Calculated properties

Q: What does DFT-HSE06 give for B incorporated on the Si sublattice (B_{Si}) in 4H-SiC (4H polytype, charge 0, spin 1/2, on the hexagonal site of Si, about Cs symmetry, nucleus: C with 4 Si at 1.88 to 1.89 Å, 2.96 Å from the atom with the most spin)?
A: The ¹³C Fermi contact term a is 11.5 MHz, the b(¹³C) (where A∥ = a + 2b) is 4.42 MHz, the Voronoi spin population of the atom is 0.040 electrons, the atomic s spin population ρ_s (PAW sphere) is 0.002 electrons and the site-projected net spin of p character (PAW sphere) is 0.023 electrons.